Simulation summary

[r2SCAN meta-GGA] Si (space group Fd-3m), Cd on Si's site at the Frank partial of interstitial type, Burgers vector 1/3⟨111⟩, line along ⟨110⟩, fault plane (111), core structure: 5/7 ring, with every atom fourfold, one defect per 15.4 Å of line: distance between cadmium and its closest atom in the bulk, charge -1 = 2.48 Å, Lowdin charge of Cd, bulk defect in charge state -1 = 1.28 e, local magnetic moment of Cd in the bulk host, charge state -1 (Hirshfeld partitioning) = 0.14 μ_B